Relaxed structures from a DFT study of one impact of a neutral 25 eV Ar atom on β-Si3N4(0001) with 6.0 F and 6.0 NH per nm²; incident along the normal, on a line that passes 0.15 Å from H 0.7 Å above the top and 0.52 Å from N 0.2 Å below the top

They can include metastable forms, forms that only their symmetry keeps from distorting, and reference structures, such as a clean host or a free molecule. Many lattices were held, and may come from another functional. Learned potentials proposed many of the starting structures, and made any amorphous part.

A slab (9 F, 27 H, 60 N and 45 Si atoms), relaxed in r2SCAN with the first 60 atoms held:
141
Lattice="-6.5791 11.3953 0 -13.1581 0 0 0 0 22.3" pbc="T T F"
H -2.251 0.976 2
H -6.299 1.361 2
H -11.187 1.461 2
H -8.83 4.775 2
H -12.878 5.159 2
H -4.608 5.26 2
H -15.409 8.573 2
H -6.299 8.957 2
H -11.187 9.058 2
H -8.612 1.866 2.36
H -13.816 2.727 2.36
H -3.89 3.005 2.359
H -15.191 5.664 2.36
H -7.236 6.525 2.36
H -10.469 6.803 2.359
H -8.612 9.463 2.36
H -13.816 10.323 2.36
H -17.048 10.602 2.359
N -4.386 0 3.197
Si -2.672 0.212 3.197
Si -5.427 1.379 3.197
Si -11.638 2.207 3.197
N -13.362 2.392 3.197
N -8.549 2.426 3.197
N -4.406 2.779 3.197
N -10.965 3.798 3.197
Si -9.251 4.011 3.197
Si -12.006 5.177 3.197
Si -5.059 6.006 3.197
N -15.128 6.225 3.197
N -6.782 6.191 3.197
N -10.985 6.577 3.197
N -4.386 7.597 3.197
Si -15.83 7.809 3.197
Si -5.427 8.975 3.197
Si -11.638 9.804 3.197
N -13.362 9.989 3.197
N -8.549 10.023 3.197
N -17.564 10.375 3.197
N -8.772 0 4.649
N -2.173 1.02 4.649
N -11.188 1.372 4.649
N -6.376 1.406 4.649
Si -8.099 1.591 4.649
Si -14.31 2.42 4.649
Si -3.908 3.586 4.649
N -2.193 3.799 4.649
N -8.752 4.818 4.649
N -12.955 5.205 4.649
N -4.609 5.171 4.649
Si -14.678 5.389 4.649
Si -7.731 6.218 4.649
Si -10.487 7.384 4.649
N -8.772 7.597 4.649
N -15.331 8.617 4.649
N -11.188 8.969 4.649
N -6.376 9.003 4.649
Si -8.099 9.188 4.649
Si -14.31 10.017 4.649
Si -17.066 11.183 4.649
N -4.387 0 6.104
Si -2.67 0.202 6.093
Si -5.421 1.385 6.095
Si -11.648 2.211 6.093
N -13.378 2.384 6.107
N -8.534 2.416 6.108
N -4.406 2.797 6.107
N -10.966 3.799 6.104
Si -9.249 4.001 6.093
Si -12 5.183 6.094
Si -5.068 6.01 6.093
N -15.114 6.215 6.108
N -6.798 6.182 6.107
N -10.985 6.594 6.106
N -4.387 7.598 6.104
Si -15.828 7.801 6.093
Si -5.421 8.983 6.095
Si -11.647 9.807 6.093
N -13.377 9.981 6.107
N -8.535 10.013 6.108
N -17.563 10.393 6.107
N -2.211 1.029 7.541
N -11.161 1.4 7.54
N -6.364 1.369 7.545
N -8.789 4.827 7.54
N -12.944 5.167 7.545
N -4.582 5.2 7.541
N -15.369 8.627 7.541
N -11.16 8.996 7.54
N -6.365 8.966 7.545
Si -8.079 1.59 7.575
Si -14.323 2.406 7.572
Si -3.916 3.605 7.571
Si -14.659 5.388 7.574
Si -7.743 6.203 7.572
Si -10.494 7.401 7.571
Si -8.08 9.185 7.574
Si -14.322 10.003 7.571
Si -17.071 11.201 7.571
N -8.771 0.002 7.68
N -2.194 3.8 7.68
N -8.773 7.596 7.681
N -13.303 2.347 8.947
N -4.478 2.753 8.947
N -6.724 6.144 8.948
N -11.058 6.55 8.946
N -13.303 9.941 8.947
N -17.633 10.348 8.946
Si -2.694 0.226 8.985
Si -5.425 1.351 8.987
Si -11.616 2.218 8.984
N -8.53 2.503 8.953
Si -9.271 4.026 8.985
Si -12.004 5.148 8.987
Si -5.037 6.018 8.985
N -15.111 6.301 8.952
Si -15.85 7.824 8.986
Si -5.424 8.948 8.987
Si -11.616 9.814 8.984
N -8.535 10.098 8.952
N -10.962 3.795 9.123
N -17.541 7.595 9.125
N -10.964 11.391 9.123
H -8.515 1.974 9.822
H -13.77 2.588 9.818
H -4.035 3.038 9.817
H -15.095 5.772 9.821
H -7.191 6.388 9.817
H -10.614 6.834 9.816
H -8.517 9.57 9.821
H -13.77 10.181 9.818
H -17.193 10.635 9.817
F -2.257 1.063 10.278
F -6.342 1.317 10.299
F -11.126 1.416 10.28
F -8.834 4.865 10.277
F -12.92 5.11 10.299
F -4.549 5.219 10.284
F -15.409 8.656 10.281
F -6.345 8.916 10.296
F -11.133 9.009 10.281

A slab after an impact (9 F, 27 H, 60 N and 45 Si atoms), relaxed in r2SCAN with the first 60 atoms held:
141
Lattice="-6.5791 11.3953 0 -13.1581 0 0 0 0 22.3" pbc="T T F"
H -2.251 0.976 2
H -6.299 1.361 2
H -11.187 1.461 2
H -8.83 4.775 2
H -12.878 5.159 2
H -4.608 5.26 2
H -15.409 8.573 2
H -6.299 8.957 2
H -11.187 9.058 2
H -8.612 1.866 2.36
H -13.816 2.727 2.36
H -3.89 3.005 2.359
H -15.191 5.664 2.36
H -7.236 6.525 2.36
H -10.469 6.803 2.359
H -8.612 9.463 2.36
H -13.816 10.323 2.36
H -17.048 10.602 2.359
N -4.386 0 3.197
Si -2.672 0.212 3.197
Si -5.427 1.379 3.197
Si -11.638 2.207 3.197
N -13.362 2.392 3.197
N -8.549 2.426 3.197
N -4.406 2.779 3.197
N -10.965 3.798 3.197
Si -9.251 4.011 3.197
Si -12.006 5.177 3.197
Si -5.059 6.006 3.197
N -15.128 6.225 3.197
N -6.782 6.191 3.197
N -10.985 6.577 3.197
N -4.386 7.597 3.197
Si -15.83 7.809 3.197
Si -5.427 8.975 3.197
Si -11.638 9.804 3.197
N -13.362 9.989 3.197
N -8.549 10.023 3.197
N -17.564 10.375 3.197
N -8.772 0 4.649
N -2.173 1.02 4.649
N -11.188 1.372 4.649
N -6.376 1.406 4.649
Si -8.099 1.591 4.649
Si -14.31 2.42 4.649
Si -3.908 3.586 4.649
N -2.193 3.799 4.649
N -8.752 4.818 4.649
N -12.955 5.205 4.649
N -4.609 5.171 4.649
Si -14.678 5.389 4.649
Si -7.731 6.218 4.649
Si -10.487 7.384 4.649
N -8.772 7.597 4.649
N -15.331 8.617 4.649
N -11.188 8.969 4.649
N -6.376 9.003 4.649
Si -8.099 9.188 4.649
Si -14.31 10.017 4.649
Si -17.066 11.183 4.649
N -4.386 0.001 6.106
Si -2.662 0.199 6.097
Si -5.408 1.39 6.095
Si -11.653 2.203 6.107
N -13.381 2.38 6.108
N -8.531 2.417 6.108
N -4.407 2.8 6.108
N -10.967 3.793 6.103
Si -9.257 4.011 6.096
Si -12.002 5.182 6.097
Si -5.071 6.01 6.098
N -15.113 6.211 6.104
N -6.801 6.17 6.105
N -10.986 6.594 6.107
N -17.542 7.597 6.101
Si -15.832 7.788 6.097
Si -5.421 8.987 6.103
Si -11.634 9.806 6.096
N -13.374 9.983 6.106
N -8.543 10.005 6.11
N -17.555 10.4 6.095
H -8.797 0.003 6.41
N -8.77 -0.001 7.462
N -2.217 1.026 7.546
N -12.945 5.168 7.544
N -4.589 5.201 7.547
N -6.357 8.958 7.541
N -11.175 1.397 7.558
N -6.349 1.383 7.554
Si -8.037 1.656 7.582
Si -14.329 2.404 7.574
Si -3.915 3.613 7.575
N -8.779 4.804 7.553
Si -14.663 5.383 7.574
Si -7.738 6.198 7.578
Si -10.491 7.399 7.576
N -15.343 8.591 7.551
N -11.182 8.993 7.553
Si -8.06 9.171 7.576
Si -14.288 9.921 7.578
N -2.196 3.796 7.661
N -8.774 7.586 7.67
Si -17.197 11.154 7.651
N -15.128 6.281 8.946
N -11.047 6.543 8.948
N -8.551 10.077 8.947
Si -2.683 0.21 8.991
Si -5.406 1.36 9.006
Si -11.632 2.205 9.017
N -13.319 2.354 8.953
N -8.56 2.464 8.972
N -4.466 2.759 8.955
Si -9.284 4.009 8.999
Si -12.008 5.149 8.989
Si -5.038 6.032 8.996
N -6.727 6.131 8.952
Si -15.858 7.814 9.019
Si -5.36 9.027 8.999
Si -11.625 9.822 9
N -13.322 9.998 8.964
N -17.528 10.327 9.001
N -10.973 3.792 9.124
N -10.961 11.392 9.131
N -17.54 7.596 9.151
H -8.507 1.949 9.85
H -13.801 2.542 9.829
H -4.086 3.106 9.833
H -15.036 5.778 9.826
H -7.176 6.468 9.801
H -10.611 6.834 9.82
H -8.321 9.631 9.832
H -13.821 10.022 9.853
F -6.416 8.89 10.209
F -2.236 1.015 10.299
F -6.336 1.347 10.306
F -11.165 1.458 10.336
F -8.818 4.808 10.3
F -12.929 5.15 10.297
F -4.558 5.201 10.281
F -15.283 8.567 10.306
F -11.209 9 10.302

A slab (9 F, 27 H, 60 N and 45 Si atoms), relaxed in PBEsol with the first 60 atoms held:
141
Lattice="-6.5791 11.3953 0 -13.1581 0 0 0 0 22.3" pbc="T T F"
H -2.251 0.976 2
H -6.299 1.361 2
H -11.187 1.461 2
H -8.83 4.775 2
H -12.878 5.159 2
H -4.608 5.26 2
H -15.409 8.573 2
H -6.299 8.957 2
H -11.187 9.058 2
H -8.612 1.866 2.36
H -13.816 2.727 2.36
H -3.89 3.005 2.359
H -15.191 5.664 2.36
H -7.236 6.525 2.36
H -10.469 6.803 2.359
H -8.612 9.463 2.36
H -13.816 10.323 2.36
H -17.048 10.602 2.359
N -4.386 0 3.197
Si -2.672 0.212 3.197
Si -5.427 1.379 3.197
Si -11.638 2.207 3.197
N -13.362 2.392 3.197
N -8.549 2.426 3.197
N -4.406 2.779 3.197
N -10.965 3.798 3.197
Si -9.251 4.011 3.197
Si -12.006 5.177 3.197
Si -5.059 6.006 3.197
N -15.128 6.225 3.197
N -6.782 6.191 3.197
N -10.985 6.577 3.197
N -4.386 7.597 3.197
Si -15.83 7.809 3.197
Si -5.427 8.975 3.197
Si -11.638 9.804 3.197
N -13.362 9.989 3.197
N -8.549 10.023 3.197
N -17.564 10.375 3.197
N -8.772 0 4.649
N -2.173 1.02 4.649
N -11.188 1.372 4.649
N -6.376 1.406 4.649
Si -8.099 1.591 4.649
Si -14.31 2.42 4.649
Si -3.908 3.586 4.649
N -2.193 3.799 4.649
N -8.752 4.818 4.649
N -12.955 5.205 4.649
N -4.609 5.171 4.649
Si -14.678 5.389 4.649
Si -7.731 6.218 4.649
Si -10.487 7.384 4.649
N -8.772 7.597 4.649
N -15.331 8.617 4.649
N -11.188 8.969 4.649
N -6.376 9.003 4.649
Si -8.099 9.188 4.649
Si -14.31 10.017 4.649
Si -17.066 11.183 4.649
N -4.386 0 6.118
Si -2.669 0.21 6.103
Si -5.426 1.382 6.102
Si -11.641 2.207 6.103
N -13.373 2.386 6.112
N -8.538 2.419 6.112
N -4.405 2.792 6.112
N -10.965 3.798 6.118
Si -9.249 4.008 6.102
Si -12.006 5.18 6.103
Si -5.062 6.006 6.102
N -15.117 6.218 6.112
N -6.794 6.185 6.111
N -10.984 6.59 6.111
N -4.386 7.597 6.118
Si -15.827 7.808 6.103
Si -5.426 8.979 6.103
Si -11.641 9.803 6.103
N -13.373 9.983 6.111
N -8.537 10.016 6.112
N -17.563 10.389 6.112
N -2.208 1.035 7.555
N -11.157 1.395 7.556
N -6.371 1.368 7.555
Si -8.092 1.595 7.585
Si -14.31 2.413 7.584
Si -3.915 3.59 7.585
N -8.787 4.834 7.555
N -12.95 5.166 7.556
N -4.579 5.193 7.555
Si -14.671 5.394 7.585
Si -7.731 6.211 7.584
Si -10.494 7.388 7.584
N -15.366 8.633 7.556
N -11.157 8.992 7.556
N -6.371 8.965 7.556
Si -8.092 9.192 7.585
Si -14.31 10.01 7.584
Si -17.073 11.187 7.585
N -8.773 0 7.698
N -2.193 3.799 7.698
N -8.773 7.597 7.698
Si -2.69 0.242 9.01
Si -5.441 1.347 9.009
Si -11.604 2.211 9.01
N -13.297 2.351 8.971
N -8.541 2.505 8.972
N -4.476 2.744 8.971
Si -9.268 4.039 9.009
Si -12.02 5.145 9.01
Si -5.026 6.009 9.009
N -6.718 6.15 8.971
N -15.121 6.302 8.972
N -11.055 6.542 8.971
Si -15.848 7.838 9.011
Si -5.441 8.943 9.01
Si -11.605 9.807 9.011
N -13.298 9.948 8.971
N -8.542 10.101 8.973
N -17.634 10.341 8.972
N -4.385 -0.001 9.168
N -10.963 3.798 9.168
N -17.542 7.596 9.167
H -8.512 1.966 9.847
H -13.779 2.592 9.846
H -4.027 3.041 9.847
H -15.093 5.763 9.847
H -7.2 6.393 9.846
H -10.604 6.838 9.846
H -8.514 9.562 9.847
H -13.78 10.187 9.846
H -17.185 10.638 9.847
F -2.23 1.079 10.31
F -6.389 1.324 10.314
F -11.121 1.394 10.314
F -8.808 4.877 10.31
F -12.969 5.122 10.315
F -4.54 5.193 10.314
F -15.388 8.675 10.311
F -6.39 8.921 10.314
F -11.121 8.99 10.314

A slab after an impact (9 F, 27 H, 60 N and 45 Si atoms), relaxed in PBEsol with the first 60 atoms held:
141
Lattice="-6.5791 11.3953 0 -13.1581 0 0 0 0 22.3" pbc="T T F"
H -2.251 0.976 2
H -6.299 1.361 2
H -11.187 1.461 2
H -8.83 4.775 2
H -12.878 5.159 2
H -4.608 5.26 2
H -15.409 8.573 2
H -6.299 8.957 2
H -11.187 9.058 2
H -8.612 1.866 2.36
H -13.816 2.727 2.36
H -3.89 3.005 2.359
H -15.191 5.664 2.36
H -7.236 6.525 2.36
H -10.469 6.803 2.359
H -8.612 9.463 2.36
H -13.816 10.323 2.36
H -17.048 10.602 2.359
N -4.386 0 3.197
Si -2.672 0.212 3.197
Si -5.427 1.379 3.197
Si -11.638 2.207 3.197
N -13.362 2.392 3.197
N -8.549 2.426 3.197
N -4.406 2.779 3.197
N -10.965 3.798 3.197
Si -9.251 4.011 3.197
Si -12.006 5.177 3.197
Si -5.059 6.006 3.197
N -15.128 6.225 3.197
N -6.782 6.191 3.197
N -10.985 6.577 3.197
N -4.386 7.597 3.197
Si -15.83 7.809 3.197
Si -5.427 8.975 3.197
Si -11.638 9.804 3.197
N -13.362 9.989 3.197
N -8.549 10.023 3.197
N -17.564 10.375 3.197
N -8.772 0 4.649
N -2.173 1.02 4.649
N -11.188 1.372 4.649
N -6.376 1.406 4.649
Si -8.099 1.591 4.649
Si -14.31 2.42 4.649
Si -3.908 3.586 4.649
N -2.193 3.799 4.649
N -8.752 4.818 4.649
N -12.955 5.205 4.649
N -4.609 5.171 4.649
Si -14.678 5.389 4.649
Si -7.731 6.218 4.649
Si -10.487 7.384 4.649
N -8.772 7.597 4.649
N -15.331 8.617 4.649
N -11.188 8.969 4.649
N -6.376 9.003 4.649
Si -8.099 9.188 4.649
Si -14.31 10.017 4.649
Si -17.066 11.183 4.649
N -4.386 -0.001 6.113
Si -2.67 0.21 6.103
Si -5.426 1.381 6.102
Si -11.642 2.206 6.103
N -13.374 2.387 6.112
N -8.537 2.42 6.112
N -4.406 2.792 6.112
N -10.966 3.798 6.114
Si -9.249 4.009 6.103
Si -12.006 5.18 6.104
Si -5.064 6.006 6.102
N -15.114 6.218 6.113
N -6.796 6.188 6.113
N -10.985 6.591 6.112
N -4.387 7.598 6.116
Si -15.828 7.808 6.103
Si -5.427 8.98 6.103
Si -11.64 9.803 6.103
N -13.372 9.982 6.111
N -8.538 10.016 6.112
N -17.564 10.39 6.112
N -2.212 1.038 7.556
N -11.157 1.396 7.557
N -6.371 1.363 7.555
Si -8.091 1.593 7.584
Si -14.313 2.414 7.583
Si -3.915 3.592 7.584
N -8.789 4.835 7.556
N -12.949 5.166 7.559
N -4.578 5.197 7.557
Si -14.67 5.394 7.586
Si -7.733 6.212 7.585
Si -10.495 7.389 7.585
N -15.369 8.633 7.558
N -11.156 8.993 7.558
N -6.37 8.958 7.556
Si -8.09 9.19 7.584
Si -14.311 10.01 7.583
Si -17.071 11.188 7.584
N -8.771 0.001 7.689
N -2.195 3.801 7.693
N -8.774 7.597 7.692
Si -2.689 0.239 9.01
Si -5.438 1.348 9.009
Si -11.609 2.211 9.01
N -13.301 2.357 8.971
N -8.54 2.5 8.973
N -4.473 2.747 8.974
Si -9.267 4.036 9.011
Si -12.018 5.145 9.012
Si -5.03 6.013 9.009
N -6.722 6.153 8.973
N -15.119 6.301 8.976
N -11.054 6.544 8.975
Si -15.845 7.837 9.014
Si -5.439 8.945 9.009
Si -11.61 9.807 9.012
N -13.302 9.949 8.972
N -8.54 10.098 8.974
N -17.632 10.343 8.972
N -10.962 3.796 9.171
N -17.541 7.597 9.17
N -10.963 11.393 9.168
H -8.468 1.977 9.855
H -13.79 2.57 9.85
H -4.093 3.099 9.862
H -15.033 5.783 9.859
H -7.21 6.36 9.854
H -10.616 6.852 9.852
H -8.469 9.574 9.855
H -13.795 10.13 9.857
H -17.231 10.678 9.859
F -2.22 1.064 10.315
F -6.384 1.343 10.316
F -11.137 1.393 10.319
F -8.797 4.865 10.313
F -12.964 5.131 10.318
F -4.563 5.19 10.317
F -15.373 8.666 10.317
F -6.383 8.937 10.316
F -11.141 8.989 10.32

A slab (9 F, 27 H, 60 N and 45 Si atoms), relaxed in RPBE with the first 60 atoms held:
141
Lattice="-6.5791 11.3953 0 -13.1581 0 0 0 0 22.3" pbc="T T F"
H -2.251 0.976 2
H -6.299 1.361 2
H -11.187 1.461 2
H -8.83 4.775 2
H -12.878 5.159 2
H -4.608 5.26 2
H -15.409 8.573 2
H -6.299 8.957 2
H -11.187 9.058 2
H -8.612 1.866 2.36
H -13.816 2.727 2.36
H -3.89 3.005 2.359
H -15.191 5.664 2.36
H -7.236 6.525 2.36
H -10.469 6.803 2.359
H -8.612 9.463 2.36
H -13.816 10.323 2.36
H -17.048 10.602 2.359
N -4.386 0 3.197
Si -2.672 0.212 3.197
Si -5.427 1.379 3.197
Si -11.638 2.207 3.197
N -13.362 2.392 3.197
N -8.549 2.426 3.197
N -4.406 2.779 3.197
N -10.965 3.798 3.197
Si -9.251 4.011 3.197
Si -12.006 5.177 3.197
Si -5.059 6.006 3.197
N -15.128 6.225 3.197
N -6.782 6.191 3.197
N -10.985 6.577 3.197
N -4.386 7.597 3.197
Si -15.83 7.809 3.197
Si -5.427 8.975 3.197
Si -11.638 9.804 3.197
N -13.362 9.989 3.197
N -8.549 10.023 3.197
N -17.564 10.375 3.197
N -8.772 0 4.649
N -2.173 1.02 4.649
N -11.188 1.372 4.649
N -6.376 1.406 4.649
Si -8.099 1.591 4.649
Si -14.31 2.42 4.649
Si -3.908 3.586 4.649
N -2.193 3.799 4.649
N -8.752 4.818 4.649
N -12.955 5.205 4.649
N -4.609 5.171 4.649
Si -14.678 5.389 4.649
Si -7.731 6.218 4.649
Si -10.487 7.384 4.649
N -8.772 7.597 4.649
N -15.331 8.617 4.649
N -11.188 8.969 4.649
N -6.376 9.003 4.649
Si -8.099 9.188 4.649
Si -14.31 10.017 4.649
Si -17.066 11.183 4.649
N -4.386 0 6.14
Si -2.664 0.21 6.125
Si -5.43 1.387 6.125
Si -11.644 2.202 6.125
N -13.381 2.376 6.132
N -8.524 2.418 6.133
N -4.411 2.804 6.132
N -10.965 3.799 6.14
Si -9.242 4.009 6.125
Si -12.008 5.185 6.124
Si -5.065 6 6.125
N -15.103 6.216 6.132
N -6.802 6.174 6.132
N -10.99 6.603 6.132
N -4.386 7.596 6.14
Si -15.822 7.807 6.124
Si -5.429 8.983 6.125
Si -11.644 9.799 6.124
N -13.381 9.972 6.132
N -8.525 10.014 6.133
N -17.568 10.401 6.132
N -2.207 1.023 7.599
N -11.168 1.4 7.6
N -6.361 1.375 7.601
Si -8.087 1.598 7.624
Si -14.311 2.407 7.621
Si -3.92 3.592 7.623
N -8.785 4.822 7.6
N -12.94 5.174 7.6
N -4.59 5.198 7.601
Si -14.665 5.397 7.623
Si -7.731 6.205 7.622
Si -10.5 7.391 7.623
N -15.364 8.619 7.6
N -11.169 8.997 7.6
N -6.361 8.972 7.6
Si -8.086 9.195 7.623
Si -14.31 10.003 7.622
Si -17.078 11.19 7.622
N -8.772 0 7.737
N -2.194 3.799 7.737
N -8.773 7.597 7.737
N -13.311 2.342 9.031
N -8.526 2.498 9.035
N -4.479 2.761 9.034
N -6.731 6.14 9.032
N -15.105 6.295 9.034
N -11.057 6.559 9.033
N -13.311 9.938 9.031
N -8.526 10.094 9.035
N -17.636 10.358 9.033
Si -2.683 0.236 9.075
Si -5.439 1.354 9.075
Si -11.613 2.209 9.074
Si -9.262 4.035 9.076
Si -12.019 5.153 9.075
Si -5.034 6.007 9.075
Si -15.84 7.833 9.076
Si -5.439 8.952 9.075
Si -11.613 9.804 9.075
N -10.963 3.798 9.236
N -17.541 7.597 9.236
N -10.963 11.394 9.236
H -8.527 1.949 9.899
H -13.785 2.611 9.896
H -4.005 3.036 9.898
H -15.108 5.746 9.898
H -7.206 6.412 9.897
H -10.582 6.834 9.897
H -8.529 9.545 9.898
H -13.786 10.207 9.897
H -17.163 10.634 9.898
F -2.228 1.071 10.395
F -6.381 1.325 10.4
F -11.135 1.4 10.401
F -8.806 4.869 10.396
F -12.961 5.126 10.399
F -4.556 5.2 10.402
F -15.384 8.664 10.396
F -6.382 8.925 10.399
F -11.136 8.997 10.402

A slab after an impact (9 F, 27 H, 60 N and 45 Si atoms), relaxed in RPBE with the first 60 atoms held:
141
Lattice="-6.5791 11.3953 0 -13.1581 0 0 0 0 22.3" pbc="T T F"
H -2.251 0.976 2
H -6.299 1.361 2
H -11.187 1.461 2
H -8.83 4.775 2
H -12.878 5.159 2
H -4.608 5.26 2
H -15.409 8.573 2
H -6.299 8.957 2
H -11.187 9.058 2
H -8.612 1.866 2.36
H -13.816 2.727 2.36
H -3.89 3.005 2.359
H -15.191 5.664 2.36
H -7.236 6.525 2.36
H -10.469 6.803 2.359
H -8.612 9.463 2.36
H -13.816 10.323 2.36
H -17.048 10.602 2.359
N -4.386 0 3.197
Si -2.672 0.212 3.197
Si -5.427 1.379 3.197
Si -11.638 2.207 3.197
N -13.362 2.392 3.197
N -8.549 2.426 3.197
N -4.406 2.779 3.197
N -10.965 3.798 3.197
Si -9.251 4.011 3.197
Si -12.006 5.177 3.197
Si -5.059 6.006 3.197
N -15.128 6.225 3.197
N -6.782 6.191 3.197
N -10.985 6.577 3.197
N -4.386 7.597 3.197
Si -15.83 7.809 3.197
Si -5.427 8.975 3.197
Si -11.638 9.804 3.197
N -13.362 9.989 3.197
N -8.549 10.023 3.197
N -17.564 10.375 3.197
N -8.772 0 4.649
N -2.173 1.02 4.649
N -11.188 1.372 4.649
N -6.376 1.406 4.649
Si -8.099 1.591 4.649
Si -14.31 2.42 4.649
Si -3.908 3.586 4.649
N -2.193 3.799 4.649
N -8.752 4.818 4.649
N -12.955 5.205 4.649
N -4.609 5.171 4.649
Si -14.678 5.389 4.649
Si -7.731 6.218 4.649
Si -10.487 7.384 4.649
N -8.772 7.597 4.649
N -15.331 8.617 4.649
N -11.188 8.969 4.649
N -6.376 9.003 4.649
Si -8.099 9.188 4.649
Si -14.31 10.017 4.649
Si -17.066 11.183 4.649
N -4.385 0.001 6.139
Si -2.655 0.204 6.128
Si -5.417 1.393 6.125
Si -11.652 2.192 6.14
N -13.386 2.375 6.133
N -8.522 2.42 6.13
N -4.412 2.81 6.133
N -10.969 3.793 6.141
Si -9.253 4.019 6.126
Si -12.013 5.185 6.128
Si -5.069 6.002 6.131
N -15.106 6.212 6.127
N -6.807 6.167 6.131
N -10.989 6.602 6.132
N -4.387 7.599 6.14
Si -15.827 7.796 6.128
Si -5.432 8.993 6.142
Si -11.631 9.798 6.125
N -13.377 9.978 6.13
N -8.533 10.004 6.136
N -17.559 10.407 6.12
H -8.794 0.003 6.422
N -8.769 0.001 7.483
N -2.209 1.017 7.603
N -11.193 1.391 7.623
N -6.344 1.4 7.612
Si -8.042 1.664 7.627
Si -14.321 2.409 7.623
Si -3.922 3.608 7.626
N -8.769 4.79 7.612
N -12.941 5.189 7.603
N -4.612 5.201 7.61
Si -14.671 5.401 7.626
Si -7.732 6.198 7.628
Si -10.499 7.392 7.627
N -15.332 8.58 7.609
N -11.202 8.991 7.612
N -6.347 8.989 7.62
Si -8.063 9.182 7.629
Si -14.278 9.925 7.626
N -2.198 3.804 7.715
N -8.775 7.589 7.72
Si -17.19 11.145 7.699
N -13.331 2.369 9.034
N -4.451 2.761 9.037
N -6.748 6.141 9.04
N -15.141 6.28 9.03
N -11.039 6.547 9.034
N -13.336 10.025 9.047
N -8.565 10.064 9.029
Si -2.677 0.219 9.078
Si -5.422 1.369 9.098
Si -11.637 2.189 9.114
N -8.572 2.44 9.05
Si -9.275 4.008 9.087
Si -12.02 5.15 9.08
Si -5.048 6.028 9.089
Si -15.864 7.833 9.108
Si -5.351 9.065 9.109
Si -11.63 9.815 9.088
N -17.453 10.335 9.094
N -4.386 0.001 9.244
N -10.973 3.787 9.234
N -4.397 7.605 9.273
H -8.499 1.916 9.927
H -13.819 2.598 9.903
H -4.024 3.084 9.909
H -15.151 5.722 9.888
H -7.204 6.504 9.88
H -10.542 6.801 9.891
H -8.381 9.588 9.916
H -13.853 10.001 9.932
F -2.195 1.024 10.403
F -6.378 1.387 10.409
F -8.776 4.805 10.407
F -12.968 5.152 10.398
F -4.583 5.178 10.398
F -15.276 8.598 10.414
F -11.225 8.977 10.413
F -6.385 9.009 10.379
F -11.21 1.426 10.466
